Calculated properties

Formula	System	Functional	Remark	Result
densified amorphous SiO2	one Ar atom	transition-state theory on r2SCAN+rVV10	not checked against measurements; the glass is a bond-switching model; uncertain by an order of magnitude or more; a real film may be far more permeable	log10 of the permeability coefficient in mol/(m·s·Pa) at infinite dilution and 25 °C, median over 5 simulation cells -51.9; log10 of the permeability coefficient in mol/(m·s·Pa) at infinite dilution and 200 °C, median over 5 simulation cells -38.0; log10 of the permeability coefficient in mol/(m·s·Pa) at infinite dilution and 400 °C, median over 5 simulation cells -31.0; log10 of the permeability coefficient in mol/(m·s·Pa) at infinite dilution and 900 °C, median over 5 simulation cells -23.8
porous organosilicate glass (SiCOH) with two methyl groups to three Si (modelled as Si27C18O45H54)	one CO2 molecule	transition-state theory on r2SCAN on r2SCAN+rVV10 geometries	not checked against measurements; the glass is a bond-switching model; may hold only below about 10^5 Pa; uncertain by an order of magnitude or more; a real film may be far more permeable; in some cells the gas only turns or shifts at the saddle, or the top is approximate, as no saddle converged, or a lower path may be missing, or one of the path's saddles is unconfirmed, so the barrier may be too low	log10 of the permeability coefficient in mol/(m·s·Pa) at infinite dilution and 25 °C, median over 5 simulation cells -13.7